Computed values

crystal	symmetry	method	result
FFeO	P41212, #92	r2SCAN+U	conduction-band density-of-states effective mass 8.9 mₑ; NC (300 K) 6.7e+20 cm⁻³; spacing of the two lowest conduction bands in the spin channel of the CBM 0.02 eV; hole effective mass mp* 2.9 mₑ; hole DOS mass mdh 7.9 mₑ; NV (300 K) 5.6e+20 cm⁻³
BaBr6Hg	P2/m, #10	r2SCAN+rVV10	conduction-band density-of-states effective mass 1.7 mₑ; NC (300 K) 5.4e+19 cm⁻³; energy difference between the first and second conduction bands 0.86 eV; hole effective mass mp* 0.60 mₑ; hole DOS mass mdh 2.5 mₑ; NV (300 K) 9.9e+19 cm⁻³
UGeMoO6	P42nm	r2SCAN+U	conduction-band density-of-states effective mass 1.9 mₑ; NC (300 K) 6.8e+19 cm⁻³; spacing of the two lowest conduction bands in the spin channel of the CBM 0.00 eV; absolute energy difference between the majority- and minority-spin conduction band edges 0.07 eV; hole effective mass mp* 7.7 mₑ; hole DOS mass mdh 11 mₑ
Br6Ca2Mn	P-31m, #162	r2SCAN+U+rVV10	conduction-band density-of-states effective mass 6.8 mₑ; NC (300 K) 4.4e+20 cm⁻³; spacing of the two lowest conduction bands in the spin channel of the CBM 0.03 eV; hole effective mass mp* 22 mₑ; hole DOS mass mdh 19 mₑ; NV (300 K) 2.1e+21 cm⁻³
CDyN2O2Y	P3m1, #156	r²SCAN	conduction-band density-of-states effective mass 0.80 mₑ; NC (300 K) 1.8e+19 cm⁻³; energy difference between the first and second conduction bands 1.19 eV; hole effective mass mp* 3.0 mₑ; hole DOS mass mdh 8.1 mₑ; NV (300 K) 5.8e+20 cm⁻³
CrO6PbTe	C2, #5	r²SCAN	conduction-band density-of-states effective mass 9.2 mₑ; NC (300 K) 7e+20 cm⁻³; spacing of the two lowest conduction bands in the spin channel of the CBM 1.37 eV; hole effective mass mp* 4.0 mₑ; hole DOS mass mdh 5.2 mₑ; NV (300 K) 3e+20 cm⁻³
Ba2BeH6	P-3m1, #164	r²SCAN	conduction-band density-of-states effective mass 0.83 mₑ; NC (300 K) 1.9e+19 cm⁻³; energy difference between the first and second conduction bands 1.43 eV; hole effective mass mp* 0.62 mₑ; hole DOS mass mdh 2.5 mₑ; NV (300 K) 1e+20 cm⁻³
IrMgNaO4	Imma, #74	r²SCAN	conduction-band density-of-states effective mass 9.1 mₑ; NC (300 K) 6.9e+20 cm⁻³; spacing of the two lowest conduction bands in the spin channel of the CBM 0.20 eV; hole effective mass mp* 1.6 mₑ; hole DOS mass mdh 7.1 mₑ; NV (300 K) 4.7e+20 cm⁻³
AuAlO2	R-3m	r²SCAN	conduction-band density-of-states effective mass 0.73 mₑ; NC (300 K) 1.6e+19 cm⁻³; energy difference between the first and second conduction bands 4.23 eV; hole effective mass mp* 0.55 mₑ; hole DOS mass mdh 2.8 mₑ; NV (300 K) 1.2e+20 cm⁻³
Br8Hg2KMn	P-1, #2	r2SCAN+U+rVV10	conduction-band density-of-states effective mass 1.3 mₑ; NC (300 K) 3.7e+19 cm⁻³; spacing of the two lowest conduction bands in the spin channel of the CBM 2.13 eV; absolute energy difference between the majority- and minority-spin conduction band edges 1.58 eV; hole effective mass mp* 1.6 mₑ; hole DOS mass mdh 2.3 mₑ
MoP4O12	P-1	r2SCAN+U	conduction-band density-of-states effective mass 24 mₑ; NC (300 K) 3e+21 cm⁻³; spacing of the two lowest conduction bands in the spin channel of the CBM 1.12 eV; hole DOS mass mdh 23 mₑ; NV (300 K) 2.7e+21 cm⁻³; VB1–VB2 splitting in the spin channel of the VBM 0.28 eV
CuLaTe2	P21/c, #14	r2SCAN+rVV10	conduction-band density-of-states effective mass 0.34 mₑ; NC (300 K) 4.9e+18 cm⁻³; energy difference between the first and second conduction bands 0.93 eV; hole effective mass mp* 0.68 mₑ; hole DOS mass mdh 0.75 mₑ; NV (300 K) 1.6e+19 cm⁻³
BaCa2MgSe4	Cmcm, #63	r2SCAN+rVV10	conduction-band density-of-states effective mass 0.48 mₑ; NC (300 K) 8.3e+18 cm⁻³; energy difference between the first and second conduction bands 0.28 eV; hole effective mass mp* 0.80 mₑ; hole DOS mass mdh 1.1 mₑ; NV (300 K) 2.9e+19 cm⁻³
Al2BaP2	P21/m, #11	r²SCAN	conduction-band density-of-states effective mass 0.65 mₑ; NC (300 K) 1.3e+19 cm⁻³; energy difference between the first and second conduction bands 0.36 eV; hole effective mass mp* 1.1 mₑ; hole DOS mass mdh 1.8 mₑ; NV (300 K) 6.3e+19 cm⁻³
Ag2CaGeSe4	I222, #23	r2SCAN+rVV10	conduction-band density-of-states effective mass 0.41 mₑ; NC (300 K) 6.5e+18 cm⁻³; energy difference between the first and second conduction bands 1.22 eV; hole effective mass mp* 0.34 mₑ; hole DOS mass mdh 0.39 mₑ; NV (300 K) 6.1e+18 cm⁻³
Br6MnRb2Sr	Fm-3m, #225	r2SCAN+U+rVV10	conduction-band density-of-states effective mass 0.63 mₑ; NC (300 K) 1.3e+19 cm⁻³; spacing of the two lowest conduction bands in the spin channel of the CBM 0.02 eV; hole effective mass mp* 7.7 mₑ; hole DOS mass mdh 12 mₑ; NV (300 K) 9.8e+20 cm⁻³